KNaH4N2 (Pm)
functional: PBEsol
effective mass of electrons: 0.42 m_0

orthorhombic Rb2Li2TeSe (Imma)
functional: PBEsol
effective mass of electrons: 0.24 m_0

Cs2KMoBr4F2 (I4/mmm)
functional: r2SCAN
effective mass of electrons: 0.99 m_0

trigonal MgPb2SSe2 (P-3m1)
functional: PBEsol
effective mass of electrons: 0.24 m_0